At the DFT-HSE06 level, the neutral Va_Fe defect in HfFe4Al in F-43m (24-site supercell) shows a DOS within ~0.4 eV of EF of 0.496 states/eV per atom, a spin polarization ratio near the Fermi energy of -28.89 %, a total spin moment per cell of 35.15 μB and a maximum local spin moment of 2.826 μB. At the DFT-r2SCAN level, the neutral Va_N defect (site 1 of 4) in YSc4GaN6 in P2/m (24-site supercell) shows an average nearest-neighbor outward relaxation at the defect site of 0.070 Å and a maximum host-atom displacement of 0.177 Å.